Task: estimate the DFT (r2SCAN) result for a Si dangling bond (backed by two Si and one O) with P in place of the Si near the interface of HfO2/SiO2 on Si(001) (in the silicon, 0.6 Å away from interface 1 with SiO$_2$, top (001) face) (remark: one site in one model; shallow levels aren't counted).
Answer: charge state of lowest formation energy over the whole Si band gap 0.00 e

Q: What does TASK give for a regular Si-Si bond near the interface of SiO2 on Si(001) (0.2 Å into the amorphous SiO2 from interface 2, at a site bonded to 1 O + 3 Si) (remark: one site in one model; shallow levels aren't counted)?
A: The charge state of lowest formation energy over the whole Si band gap is 0.00 e.